First-principles data

Task: estimate the r²SCAN+U result for MnZrV2O6 (space group P1).
Answer: effective density of states for holes at T = 300 K 3.1e+20 per cm³, splitting between the top valence band and the next same-spin band 0.08 eV and absolute energy difference between the majority- and minority-spin VBMs 0.82 eV

Q: What does r²SCAN+rVV10 give for K2FeGeTe4 (space group I-42m)?
A: The effective density of states for holes at T = 300 K is 2.7e+20 per cm³, the splitting between the top valence band and the next same-spin band is 0.93 eV and the absolute energy difference between the majority- and minority-spin VBMs is 0.32 eV.

Q: What does r2SCAN give for Cs2Hg2F7 (space group P-1)?
A: The effective density of states for holes at T = 300 K is 2e+20 per cm³, the splitting between the top valence band and the next same-spin band is 0.47 eV and the absolute energy difference between the majority- and minority-spin VBMs is 0.11 eV.

Task: estimate the r2SCAN result for K2Pu(BO3)2 (space group R-3m).
Answer: effective density of states for holes at T = 300 K 1.3e+20 per cm³, splitting between the top valence band and the next same-spin band 0.28 eV and absolute energy difference between the majority- and minority-spin VBMs 0.94 eV

Task: estimate the r²SCAN+U result for LaCe2O4Br (space group P2/m).
Answer: effective density of states for holes at T = 300 K 9e+20 per cm³, splitting between the top valence band and the next same-spin band 0.01 eV and absolute energy difference between the majority- and minority-spin VBMs 2.61 eV

Task: estimate the r²SCAN+U result for MnUO4 (space group Cmmm).
Answer: effective density of states for holes at T = 300 K 5.5e+19 per cm³, splitting between the top valence band and the next same-spin band 1.15 eV and absolute energy difference between the majority- and minority-spin VBMs 1.48 eV

Task: estimate the r²SCAN+rVV10 result for C22H42N4NiO6 (space group P-1).
Answer: effective density of states for holes at T = 300 K 5.5e+20 per cm³, splitting between the top valence band and the next same-spin band 0.89 eV and absolute energy difference between the majority- and minority-spin VBMs 0.89 eV

Task: estimate the r²SCAN+rVV10 result for Cs2AgCl2F2 (space group Cmce).
Answer: effective density of states for holes at T = 300 K 5.6e+20 per cm³, splitting between the top valence band and the next same-spin band 0.00 eV and absolute energy difference between the majority- and minority-spin VBMs 0.91 eV